With harmonic transition-state theory on r²SCAN+rVV10//rev-vdW-DF2, we obtain for the reaction Al(C2H5)2* + NiCl2* → Al(C2H5)2Cl* + NiCl* on Al-terminated NiAl(100) (remark: the same calculation in rev-vdW-DF2 missed its lab check on barriers) a log10 of the forward rate constant in s⁻¹ (200 °C, per site at unit coverages) of 4.8, a log10 of the forward rate constant in s⁻¹ (300 °C, per site at unit coverages) of 6.1, a log10 of the forward rate constant in s⁻¹ (400 °C, per site at unit coverages) of 7.0 and a log10 of the backward rate constant in s⁻¹ (300 °C, per site at unit coverages) of 8.1.

With transition-state theory on r²SCAN+rVV10, we obtain for a single adsorbed Ag atom on θ-TaN(0001) bearing a full NH layer at the next N positions (remark: this method missed its lab check on barriers; the program warned about an electronic state; the slab's magnetism may be an artefact; an idealized termination; the prefactor is assumed, and may be tenfold off; only a scale, as the barrier is under 3 kT) a rate per path of hopping in the easiest direction (100 °C) of 5.9e+11 s⁻¹, a rate per path of hopping in the easiest direction (250 °C) of 1.7e+12 s⁻¹ and a rate per path of hopping in the easiest direction (400 °C) of 3.4e+12 s⁻¹.

Calculations on Cu migration by the vacancy mechanism in IrAl in Pm-3m (on Ir's site, paired with a vacancy of Ir) with RPBE on r²SCAN geometries (remark: the same calculation in r2SCAN missed its lab check; may not be converged with the cell's size; an upper bound) yield an activation energy of diffusion at a fixed vacancy concentration of 4.23 eV.

With r²SCAN on HSE06 geometries, we obtain for the Au_Zr defect in monoclinic zirconium oxide in P2_1/c (charge -2, spin 1/2, about C1 symmetry, nucleus: O with 2 Zr at 2.00 to 2.09 Å and 1 Au at 2.08 Å, 2.08 Å from the atom with the most spin) (remark: in a test radical the isotropic part was over 25% off the all-electron value) an isotropic ¹⁷O hyperfine coupling a of -73.9 MHz and an axial ¹⁷O hyperfine coupling b (A∥ = a + 2b) of -18.1 MHz.

Calculations on an O atom (bonded to 1 In and 2 Ga; 3.60 Å from the defect) at interstitial H (charge -1; as a hydroxyl; nearest metals Ga at 2.3 Å, Ga at 2.5 Å, In at 2.5 Å, Ga at 2.9 Å and In at 3.0 Å) in indium gallium oxide (amorphous, 1 In per 2 Ga) with LAK on r²SCAN geometries (remark: such values missed their lab check; a learned potential made the glass; metals trap two of the electrons, and in HSE06 such forms are almost never as stable as charge +1; includes a lasting rearrangement of the glass) yield a quadrupole coupling C_Q of ¹⁷O of 4.82 MHz.

Calculations on a 6-layer stack of BN in Ab Bc Ab Ca Bc Ca stacking (sites lettered from the bottom, anions in capitals) with r²SCAN+rVV10 (remark: not checked against measurements) yield a mean electrostatic potential at layer 2's atoms minus layer 1's (from the bottom) of 139.2 mV, an electron transfer upward from layer 1 to layer 2 of -3.30 ×10¹² cm⁻², a mean electrostatic potential at layer 3's atoms minus layer 2's (from the bottom) of -118.1 mV, an electron transfer upward from layer 2 to layer 3 of 3.23 ×10¹² cm⁻², a mean electrostatic potential at layer 4's atoms minus layer 3's (from the bottom) of -125.1 mV and an electron transfer upward from layer 3 to layer 4 of 3.23 ×10¹² cm⁻².

With HSE, we obtain for C on Si's site with added H near the interface of pseudomorphic Si0.75Ge0.25 on Si(001) (3.4 Å into the Si0.75Ge0.25 from interface 1) (remark: one site in one model; this method missed its lab check) a transition level above valence band of Si0.75Ge0.25 (0/-1) of 0.78 eV.

With HSE, we obtain for an O_P-Zn_Ga pair in zinc-blende gallium monophosphide (charge -1, spin 1/2, about Cs symmetry, nucleus: Ga with 4 P at 2.36 to 2.37 Å, 3.94 Å from the atom with the most spin) (remark: this charge is never the stable one; the isotropic part lacks core polarization) an isotropic ⁶⁹Ga hyperfine coupling a of 116 MHz and an axial ⁶⁹Ga hyperfine coupling b (A∥ = a + 2b) of 5.16 MHz.

Calculations on an added Ir atom in a-SrTiO3 (Fermi level at mid-gap) with DD-PBE0 on r²SCAN geometries (remark: not checked against measurements; a learned potential made the glass) yield a most stable charge state of 1 e.

Calculations on atomic I adsorbed on Si-terminated tetragonal MoSi2(112) precovered with 5.6 I per nm² (1.24 nm² cell) with rev-vdW-DF2 (remark: this method missed its lab check on clean surfaces; the surface itself rearranges; the layer rearranges into a higher form than its reference, and a lower one may exist) yield an adsorption energy (negative if bound) of -1.71 eV and a change in adsorption energy from the clean surface (positive if weaker) of 1.01 eV.

With r²SCAN on HSE06 geometries, we obtain for N on O's site next to N on O's site in cubic Y2O3 in Ia-3 (charge -1, spin 1/2, about C2 symmetry, nucleus: Y with 1 N at 2.29 Å and 5 O at 2.29 to 2.34 Å, 2.29 Å from the atom with the most spin, mean of 2 alike) (remark: this charge is never the stable one; the isotropic part lacks core polarization) an isotropic ⁸⁹Y hyperfine coupling a of 2.68 MHz and an axial ⁸⁹Y hyperfine coupling b (A∥ = a + 2b) of -0.29 MHz.

With LAK on r²SCAN geometries, we obtain for an O atom (bonded to 1 In and 3 Zn; 2.95 Å from the defect) at interstitial H (charge -1; as H on metal; nearest metals Zn at 1.7 Å, Zn at 1.8 Å, Zn at 2.9 Å, Zn at 2.9 Å and In at 3.1 Å) in non-crystalline In–Ga–Zn oxide with [In]:[Ga]:[Zn] = 5:1:6 (remark: such values missed their lab check; a learned potential made the glass; usually not the lowest form at this charge) a quadrupole coupling C_Q of ¹⁷O of 1.25 MHz.